DFT results

Task: estimate the HSE06 result for AgCaYZn (space group P4mm).
Answer: mean Fermi velocity 4.155 10⁵ m/s

Q: What does r2SCAN give for BeHg3S2Se2 (space group Fmm2) (biaxially strained by -1% in the (001) plane) (remark: without LO-TO splitting)?
A: The highest zone-center phonon is 519 cm⁻¹.

Q: What does DD-r2SCANH give for At3Lu (space group Cmcm)?
A: The calculated band gap is 3.1 eV.

Q: What does PBEsol give for CuInSn (space group P42/mmc)?
A: The volume is 21 Å³ per atom.